Computed values

1. Si, substitutional Pt atom, charge -1, spin 1/2, about C1 symmetry, nucleus: Si with 4 Si at 2.34 to 2.36 Å, 3.86 Å from the atom with the most spin: HSE06 (remark: not the lowest state that a search found; the ground state is unsure; the isotropic part lacks core polarization) ²⁹Si principal hyperfine coupling constant (smallest in magnitude) -29.2 MHz, middle principal silicon-29 HFC value by magnitude -31.0 MHz, largest-magnitude principal value of the ²⁹Si hyperfine tensor -42.3 MHz